Computed values

Formula & Symmetry & System & Theory & Remark & Result & lab value \\
\hline
PbSn4Se5 & I4/mmm & Cl substituting for Se (next to 4 Pb and 2 Sn), 20% Cl & DFT-r2SCAN & - & cell length a 4.295 Å; lattice parameter c 30.53 Å; average nearest-neighbor distance at the 6-coordinate dopant site 3.110 Å; ΔV_atom/V_atom 1.718 % & - \\
Hf4CN & Cmmm, No. 65 & - & DFT-PBEsol & - & cell length a 7.521 Å; lattice parameter b 7.538 Å; lattice parameter c 3.273 Å; ρ 13.24 g/cm^3; nearest-neighbor distance averaged over all atoms 2.231 Å; smallest interatomic separation 2.226 Å & - \\
LaSO & Cmce & - & HSE06@PBE & - & theoretical Eg (direct) 3.145 eV & - \\
LaCI & C2/m, No. 12 & - & PBE+D3(BJ) & - & DOS within ~0.2 eV of EF 0.323 states/eV per atom & - \\
Hf2ZrTiO8 & Pm & N substituting for O (site 1 of 8), 1 in 16 & DFT-PBE & - & substitution energy 5.6 eV & - \\
HgSe(10-10) slab & P3_221, No. 154 & 4.9 Å film & DFT-PBE & - & valence band maximum below the vacuum level 5.3 eV & HgSe (F-43m): ionisation energy = 5.8 eV (photoelectric threshold) \\
CoAg2Cu & Ama2, No. 40 & - & DFT-PBEsol & - & cell length a 4.322 Å; lattice parameter b 9.549 Å; lattice parameter c 5.404 Å; ρ 10.07 g/cm^3; nearest-neighbor distance averaged over all atoms 2.561 Å; smallest interatomic separation 2.470 Å & - \\
AlBN2(11-20) slab & R3m, No. 160 & 7.2 Å film & HSE06@PBE & - & theoretical Eg (direct) 3.546 eV & - \\
InScO3(11-20) slab & R3c, No. 161 & 8.1 Å film & DFT-PBEsol & - & electron affinity 4.5 eV & - \\
MgZn5O6 & P31m & (10-10) surface, 9.9 Å film & DFT-PBE & - & electron affinity 4.7 eV & - \\
CoCuRh4O8 & F-43m, No. 216 & - & DFT-PBEsol & - & V/N 11 Å3/atom & - \\
CuO & P4_2/mmc, No. 131 & - & DFT-r2SCAN & - & cell length a 2.900 Å; lattice parameter c 5.132 Å & - \\
wurtzite BeO & P63mc & (10-10) surface, 11.7 Å film & DFT-PBEsol & - & valence band maximum below the vacuum level 7.1 eV & - \\
ThPb(11-20) slab & R-3m, No. 166 & 5.2 Å film & DFT-r2SCAN & - & nearest-neighbor distance averaged over all atoms 3.327 Å; film thickness (nucleus to nucleus) 3.298 Å; smallest interatomic separation 3.276 Å & - \\
CdS & P63mc & B substituting for Cd (site 1 of 4), 12.5% B & DFT-PBE & - & average nearest-neighbor distance at the 4-coordinate dopant site 2.470 Å; ΔV_atom/V_atom -2.414 % & - \\
Fe3Co3IrIn & Pmmm, No. 47 & - & DFT-PBEsol & - & formation enthalpy 0.1 eV per atom & - \\
chalcopyrite CuGaSe2 & I-42d & (110) surface, 4.0 Å film & DFT (LDA) & - & valence band maximum below the vacuum level 5.9 eV & - \\
SnPbSeTe & P4/nmm & - & DFT (LDA) & - & V/N 30 Å3/atom & - \\
Co2ZrSi2 & I4/mmm, No. 139 & - & SCAN & - & DOS within ~0.4 eV of EF 0.457 states/eV per atom & - \\
Nb3C2I & P-3m1, No. 164 & - & DFT (LDA) & doubtful: it includes the strain energy of another functional's geometry & formation enthalpy -0.5 eV per atom & - \\
marcasite-type FeP2 & - & - & DFT-r2SCAN & - & V/N 13 Å3/atom & - \\
A15 Nb3Bi & - & - & DFT-PBEsol & - & bulk modulus 174 GPa & - \\
ordered Ge0.5Si0.5O2 & P2_1/c, No. 14 & - & DFT-r2SCAN & - & formation enthalpy -2.3 eV per atom & - \\
Ga5AlSb6 & P3m1, No. 156 & neutral Ga vacancy defect (Vac_Ga) (site 1 of 5), 36-atom cell & DFT (LDA) & doubtful & total spin magnetic moment of the cell 1 Bohr magnetons & - \\